Computed values

Task: estimate the derived from perturbation theory for the dielectric response (r²SCAN) result for Bi4STe5 (Cm).
Answer: highest principal index of refraction 5.03 and average Bi BEC 5.81 e

Q: What does derived from perturbation theory for the dielectric response (r²SCAN) give for BaSbTe3 (P212121)?
A: The highest principal index of refraction is 4.68 and the average Sb BEC is 4.87 e.